Simulation summary

compound & space group & method & imaginary part of the interband dielectric function at 0.5 eV & imaginary part of the interband dielectric function at 0.75 eV & imaginary part of the interband dielectric function at 1 eV & imaginary part of the interband dielectric function at 1.25 eV & imaginary part of the interband dielectric function at 1.5 eV & imaginary part of the interband dielectric function at 2 eV \\
\hline
tetragonal Y$_{2}$RhGe$_{2}$ & P4/mbm & DFT (r2SCAN) & 22 & 17 & 17 & 22 & 13 & 15 \\